We ran hybrid DFT (HSE06) on the InCdTiCl₆ (112̄0) surface (P312) (9.9 Å film) and found that its net moment is 0.1 μB per atom.

We ran DFT (PBEsol) on CrZn₄Ir₄ (Cm) and found that its computed band gap is 0.0 eV.

We ran vdW-DF-cx on Pt₄Ag (C2/m) and found that its density of states within about 0.2 eV of the Fermi level is 1.428 states/eV per atom.

When a film, in (112̄0) orientation, of BaPdP (about 8 Å thick (on the ordered crystal's own axes), with Sr for the outermost Ba) is calculated with DFT (PBEsol), the mean distance to the nearest neighbour is 2.603 Å, the height between the outermost atoms is 6.155 Å and the distance from a replaced site to the nearest atom of the rest of the film is 3.264 Å.